DFT results

| crystal | space group | theory | electronic DOS at the Fermi energy [per eV per atom] |
|---|---|---|---|
| orthorhombic Zr3Cu9Al2 | Immm | r2SCAN | 0.63 |